Calculated properties

Y3ScO6 (R3) by DFT-PBEsol => electron effective mass m* 0.65 m₀